Computed values

gaseous Ta(NtBu)(NEt2)2⁻, singlet, anion of: (tert-butylimido)bis(diethylamido)tantalum; ωB97X-D3(BJ); shortest Ta–N bond length (central atom to ligand) 1.794 Å; longest Ta(center)–N(ligand) distance 2.033 Å; N-Ta-N bond angle (min.) 114 °; largest nitrogen–tantalum–nitrogen bond angle 127 °
gaseous [Ta(NMe2)5]2; PBE0-D3(BJ); shortest Ta-N distance, centre to ligand 1.981 Å; upper end of the range of central Ta to ligand N distances 2.039 Å; partial charge on the central Ta from IAO population analysis 1.53 e; Bader charge of the central Ta atom 2.69 e; through-space distance between the two central atoms 6.661 Å
gaseous Ta(NH2)5, name: pentaamidotantalum; ωB97X-D3(BJ); shortest Ta–N bond length (central atom to ligand) 1.995 Å; longest Ta(center)–N(ligand) distance 2.032 Å; N-Ta-N bond angle (min.) 85 °; largest nitrogen–tantalum–nitrogen bond angle 174 °
gaseous Ta(NtBu)H(NEtMe)2; PBE0-D3(BJ); shortest Ta-N distance, centre to ligand 1.760 Å; upper end of the range of central Ta to ligand N distances 1.982 Å; Ta-L bond length (L bound through H) 1.798 Å; partial charge on the central Ta from IAO population analysis 1.26 e; Bader charge of the central Ta atom 2.42 e
gaseous Ta(NEt2)5; PBE0-D3(BJ); shortest Ta-N distance, centre to ligand 1.985 Å; upper end of the range of central Ta to ligand N distances 2.065 Å; partial charge on the central Ta from IAO population analysis 1.52 e; Bader charge of the central Ta atom 2.69 e
gaseous Ta(NMe2)5⁻, doublet, anion of: pentakis(dimethylamido)tantalum (PDMAT); ωB97X-D3(BJ) (remark: the ion is at best metastable); shortest Ta–N bond length (central atom to ligand) 2.053 Å; longest Ta(center)–N(ligand) distance 2.126 Å; N-Ta-N bond angle (min.) 89 °; largest nitrogen–tantalum–nitrogen bond angle 174 °
gaseous Ta(NMe2)5⁺, doublet, cation of: pentakis(dimethylamido)tantalum (PDMAT); ωB97X-D3(BJ); shortest Ta–N bond length (central atom to ligand) 1.965 Å; longest Ta(center)–N(ligand) distance 2.323 Å; N-Ta-N bond angle (min.) 79 °; largest nitrogen–tantalum–nitrogen bond angle 172 °
tantalum(III) nitride (TaN) [Fm-3m, #225], [110] tensile deformation with full transverse and shear relaxation; r²SCAN (remark: in r2SCAN the structure is unstable, or nearly so, even before it's strained); smallest tantalum–nitrogen separation at maximum stress between atoms that were neighbours at zero strain 2.18 Å; maximum Ta–N bond length at peak stress (bonds as defined in the unstrained crystal) 2.23 Å
gaseous Ta(NtBu)(NEtMe)⁺, doublet, rearranged, cation of: (tert-butylimido)(ethylmethylamido)tantalum; ωB97X-D3(BJ); smallest Ta–N separation 1.729 Å